Simulation summary

Formula	Case	Method	Remark	Surface energy γ (mean of both faces, relative to the crystal and free HF at 0 K) [J/m²]	ΔE vs. bulk m-phase (P21/c) and free HF at 0 K [meV per cation]	Bulk energy difference ΔE, parent phase minus monoclinic (P21/c) phase [meV per cation]	Binding energy per adsorbed HF relative to the pristine film (negative for favorable binding) [eV]
free-standing HfO2 slab (parent phase: polar orthorhombic Pca21, orientation: (100), cation layers: 6)	polar axis along c, 2 HF adsorbed on each surface per 25 Å² cell	r²SCAN+rVV10	not checked against measurements	-0.85	-177.5	44.8	-2.233